- Mn2Fe2Co3Ni9 [Pmm2], Pd substituting for Ni (site 9 of 9), 5.56% Pd: DFT (PBEsol) density of states within about 0.4 eV of the Fermi energy 1.030 states/eV per atom, degree of spin polarisation around E_F -9.29 %, total magnetization of the cell 40.78 μB, largest atomic spin magnetic moment 2.841 μB
- HP3-SiS2, Ga_{Si}, 1 in 8: DD-r²SCANH theoretical largest eigenvalue gap in the neighborhood of the Fermi level 4.204 eV, theoretical HOMO-LUMO gap 0.427 eV, largest atomic spin magnetic moment 0.106 μB